First-principles data

* GaAlNP [Pmn21], neutral interstitial N (N_i), 32-atom host supercell: sX-LDA theoretical width of the largest electronic gap close to E_F 0.262 eV, theoretical occupied-unoccupied gap 0.262 eV
* Sc2RuCo [P4/mmm], substitutional Mn on the Co site (Mn_Co), on 1 of 8 sublattice sites: MACE-MPA-0 (machine-learned potential) ΔE_sub 0.83 eV